Calculated properties

S0.49Sb0.37Ge0.14 glass was studied in r2SCAN meta-GGA (remark: a learned potential made the glass), where its static relative permittivity εr equals 20.2.
Zn0.35In0.26Si0.26Hf0.13O1.52 glass was studied in r2SCAN meta-GGA (remark: a learned potential made the glass), where its static relative permittivity εr equals 13.1.
zirconium hafnium yttrium oxynitride glass (Zr0.35Hf0.34Y0.31O0.756N0.726) was studied in r2SCAN meta-GGA (remark: a learned potential made the glass), where its static relative permittivity εr equals 25.5.
Within r2SCAN meta-GGA, Hf0.57Al0.27Ti0.16O1.86 glass (remark: a learned potential made the glass) is found to have a static relative permittivity εr of 17.9.
Within r2SCAN meta-GGA, hafnium silicon oxynitride glass (Hf0.66Si0.34O1.195N0.537) (remark: a learned potential made the glass) is found to have a static relative permittivity εr of 15.0.
Within r2SCAN meta-GGA, Hf0.59Ti0.41Ox glass (remark: a learned potential made the glass) is found to have a static relative permittivity εr of 21.5.
Within r2SCAN meta-GGA, Si0.78P0.12Y0.1O2.01 glass (remark: a learned potential made the glass) is found to have a static relative permittivity εr of 5.04.
Within r2SCAN meta-GGA, amorphous Ti50Si30Hf13Al7 oxide (remark: a learned potential made the glass) is found to have a static relative permittivity εr of 13.9.
silicon zirconium oxynitride glass (Si0.83Zr0.17O0.255N1.163) was studied in r2SCAN meta-GGA (remark: a learned potential made the glass), where its static relative permittivity εr equals 10.6.
amorphous Si81Na14Ti5 oxide was studied in r2SCAN meta-GGA (remark: a learned potential made the glass), where its static relative permittivity εr equals 4.85.
Within r2SCAN meta-GGA, amorphous Ta75Ga19Al6 oxide (remark: a learned potential made the glass) is found to have a static relative permittivity εr of 13.7.
zirconium magnesium lanthanum oxynitride glass (Zr0.57Mg0.29La0.14O0.656N0.656) was studied in r2SCAN meta-GGA (remark: a learned potential made the glass), where its static relative permittivity εr equals 25.9.
aluminum yttrium silicon oxynitride glass (Al0.38Y0.32Si0.3O1.348N0.201) was studied in r2SCAN meta-GGA (remark: a learned potential made the glass), where its static relative permittivity εr equals 10.4.
Within r2SCAN meta-GGA, amorphous Sn65Al26Mg9 oxide (remark: a learned potential made the glass) is found to have a static relative permittivity εr of 13.5.
Within r2SCAN meta-GGA, Zr0.73Al0.27O1.87 glass (remark: a learned potential made the glass) is found to have a static relative permittivity εr of 18.9.
lanthanum hafnium scandium oxynitride glass (La0.6Hf0.23Sc0.17O0.646N0.646) was studied in r2SCAN meta-GGA (remark: a learned potential made the glass), where its static relative permittivity εr equals 24.9.